First-principles data

Co6SnZr12 (Im-3, no. 204) by DFT (r2SCAN) → shortest Zr–Co bond length 2.38 Å, shortest Zr–Sn bond length 3.21 Å
Cr6GaGe (Pm-3) by DFT (r2SCAN) → nearest-neighbour Cr–Cr distance 2.35 Å, shortest Cr–Ge bond length 2.63 Å, shortest Cr–Ga bond length 2.64 Å
InNbNi4 (Cmcm, no. 63) by DFT (r2SCAN) → nearest-neighbour Ni–Ni distance 2.45 Å, shortest Nb–Ni bond length 2.50 Å, shortest Ni–In bond length 2.63 Å
Ca2In6Sn (P-3m1, no. 164) by DFT (r2SCAN) → shortest In–Sn bond length 2.99 Å, shortest Ca–In bond length 3.50 Å
Cr2IrN (R3m) by DFT (r2SCAN) → shortest Cr–N bond length 2.00 Å, shortest Cr–Ir bond length 2.65 Å
CaNp3O12Rb2 (C2/m, no. 12) by r2SCAN+U → shortest Np–O bond length 1.86 Å, shortest Ca–O bond length 2.32 Å, shortest Rb–O bond length 3.05 Å
H2O6P2Zr (P-3, no. 147) by r2SCAN+rVV10 → shortest H–P bond length 1.39 Å, shortest P–O bond length 1.52 Å, shortest Zr–O bond length 2.07 Å
Ge2LaSc (Pnma, no. 62) by DFT (r2SCAN) → nearest-neighbour Ge–Ge distance 2.62 Å, shortest Sc–Ge bond length 2.70 Å, shortest La–Ge bond length 3.15 Å
Ag5Zn3 (P4/mmm) by DFT (r2SCAN) → shortest Ag–Zn bond length 2.72 Å
Sr2PtGa4Ge3 (P-4m2) by DFT (r2SCAN) → shortest Ga–Ge bond length 2.58 Å, shortest Pt–Ga bond length 2.58 Å, shortest Sr–Pt bond length 3.36 Å
KGaGe (P-6m2) by DFT (r2SCAN) → shortest Ga–Ge bond length 2.43 Å, shortest K–Ga bond length 3.65 Å
Br6NiRa2 (P2_1/c, no. 14) by r2SCAN+U+rVV10 → shortest Ni–Br bond length 2.55 Å, shortest Ra–Br bond length 3.36 Å
La2NiRh3Si4 (P-4m2, no. 115) by DFT (r2SCAN) → shortest Ni–Si bond length 2.42 Å, shortest Rh–Si bond length 2.42 Å, shortest La–Rh bond length 3.20 Å
BeCeH5 (Imm2, no. 44) by DFT (r2SCAN) → shortest Be–H bond length 1.48 Å, shortest Ce–H bond length 2.34 Å
InLa2Se (Cmcm, no. 63) by r2SCAN+rVV10 → nearest-neighbour In–In distance 2.96 Å, shortest La–Se bond length 2.99 Å
AlB14Li (Imma, no. 74) by DFT (r2SCAN) → nearest-neighbour B–B distance 1.72 Å, shortest Al–B bond length 2.08 Å, shortest Li–B bond length 2.42 Å
Al3CuGe2La3 (P-62m, no. 189) by DFT (r2SCAN) → shortest Cu–Al bond length 2.72 Å, shortest Al–Ge bond length 2.95 Å, shortest La–Cu bond length 2.96 Å
Na3Mn2PaTe6 (C2/m) by r2SCAN+rVV10 → shortest Mn–Te bond length 2.93 Å, shortest Pa–Te bond length 3.01 Å, shortest Na–Te bond length 3.15 Å
H3O7UV (P2_1/c, no. 14) by r2SCAN+rVV10 → shortest O–H bond length 0.99 Å, shortest V–O bond length 1.58 Å, shortest U–O bond length 1.81 Å
MgPd3 (Fm-3m, no. 225) by DFT (r2SCAN) → shortest Mg–Pd bond length 2.71 Å, nearest-neighbour Pd–Pd distance 2.71 Å
Al2Ba3Ga4 (C2/m, no. 12) by DFT (r2SCAN) → nearest-neighbour Ga–Ga distance 2.54 Å, shortest Ga–Al bond length 2.62 Å, shortest Ba–Ga bond length 3.40 Å
Ag2F8RhTl (P2/m, no. 10) by DFT (r2SCAN) → shortest Rh–F bond length 1.97 Å, shortest Tl–F bond length 2.11 Å, shortest Ag–F bond length 2.35 Å
Br6In5Na (C2/m, no. 12) by r2SCAN+rVV10 → shortest Na–Br bond length 2.86 Å, shortest In–Br bond length 3.04 Å
La3MgPd8 (R3m, no. 160) by DFT (r2SCAN) → nearest-neighbour Pd–Pd distance 2.71 Å, shortest Mg–Pd bond length 3.01 Å, shortest La–Pd bond length 3.07 Å